Simulation summary

- monoclinic Sc2V3O8 (#12), (100) face, d_slab = 14.9 Å: PBEsol net magnetization 0.4 Bohr magnetons per atom
- ordered InSe0.75S0.25, As substitutional on Se (site 3 of 3) in a sheet, sublattice concentration 1/12: LDA total magnetic moment per cell 1 μB, largest single-site spin moment (m_max) 0.471 μB
- rhombohedral Cs3Ag3P2 (#166): r2SCAN a 6.398 Å, cell length c 21.57 Å
- hexagonal Ta2PtAl3 (#194), (10-10) face, d_slab = 13.4 Å: PET-OMat-S (machine-learned potential) specific surface energy 1.8 J m-2
- orthorhombic V3W2Mo3 (#71), (100) face, d_slab = 7.7 Å: HSE06 density of states within about 0.2 eV of the Fermi energy 0.671 states/eV per atom
- Ti4MnSe8 (F-43m), (001) surface, 15.5 Å film: PBEsol density of states within about 0.2 eV of the Fermi energy 0.603 states/eV per atom, electron spin polarization in an energy window around EF 9.54 %, largest single-site spin moment (m_max) 4.037 μB
- orthorhombic ordered Cd0.6Zn0.4Se0.2Te0.8 (#44): r2SCAN+SOC harmonic mean of the directional hole effective masses 0.179 m0
- tetragonal NbNi2Al5 (#139), (100) face, d_slab = 7.9 Å: PBEsol specific surface energy 1.9 J m-2
- triclinic RbSb2Se4 (#2), S substitutional on Se (site 3 of 4), sublattice concentration 1/24: B1WC calculated largest Eg near the Fermi energy 1.789 eV, calculated energy of the lowest unoccupied state relative to the highest occupied state 1.789 eV
- monoclinic InGa2B2As5 (#8), neutral In interstitial, 30-site supercell: MS1 calculated energy of the lowest unoccupied state relative to the highest occupied state 0.000 eV
- monoclinic Sr9YAg4Zn2 (#8), pair arrangement: intermediate: PET-MAD-S 1.6 (machine-learned potential) (remark: doubtful: the cell, or its vacuum, may be too small for this result) energy of the pair relative to the two isolated defects 0.081 eV
- monoclinic strontium orthogermanate (#14), P substitutional on O (site 1 of 4), sublattice concentration 1/16: DD-r2SCANH calculated largest Eg near the Fermi energy 3.344 eV, calculated energy of the lowest unoccupied state relative to the highest occupied state 3.344 eV, total magnetic moment per cell 1 μB, largest single-site spin moment (m_max) 0.420 μB